LaSiGe [P6/mmm] by PBEsol → E_f -0.68 eV atom⁻¹
Al2B4N5Sb [R3] by LDA → calculated energy band gap 2.52 eV
TlSnGaF6 [P3] by LDA → hole effective mass mh* harmonically averaged over directions 1.937 m_0
AgInGeTeS3 [P1] by r2SCAN → average electron effective mass 0.23 m_0
BaLaAu2Sn2 [P-3m1], +0.5% uniaxial strain along [0001] by r2SCAN → ⟨ε⊥⟩ -0.115 %
Ti2Nb [Cmcm] by r2SCAN → crystal density 5.941 g cm⁻³, mean NN distance 2.759 Å, cell parameter a 8.379 Å, lattice constant b 5.349 Å, lattice constant c 4.706 Å, average of the 12 shortest interatomic distances from the Nb site 2.933 Å
Hf2Al [Amm2] by HISS → calculated energy band gap 0.00 eV
HfTiSi [I4/mmm] by PBEsol+DMFT → maximum dynamically screened moment of a d shell in the paramagnetic state 0.296 μB, largest instantaneous d-electron local moment 1.655 μB, ratio of the quasiparticle effective mass to the band mass 1.235
AgIn2AsS2 [I-4m2], pressure: 1 GPa by r2SCAN → average volume per atom 25.5 Å^3/atom
BaLuO2Cl [P4mm] by PET-MAD-S 1.6+D3(BJ) (machine-learned potential) → bulk modulus K 53 GPa
YHfPt4Si2 [P-6m2], on the lattice of YHfPt4Ga2 by r2SCAN → DOS near EF (about ±0.2 eV) 0.180 states/eV per atom
KMg4PAs2 [P4/mmm] by PET-MAD-S 1.6+D3(BJ) (machine-learned potential) → E_f -0.81 eV atom⁻¹
LaIrNi [Imma] by LDA → DOS near EF (about ±0.2 eV) 0.644 states/eV per atom
LiCaN [P42/mmc] by HLE16 → hole effective mass mh* harmonically averaged over directions 0.997 m_0
hcp Au [P63/mmc] by PBEsol (remark: doubtful) → energy relative to fcc 3.17 meV/atom
YAg2 [I4/mmm] by optPBE-vdW → basal-plane ρλ 15.16 10⁻¹⁶ Ω m², (ρλ)_c 17.31 10⁻¹⁶ Ω m²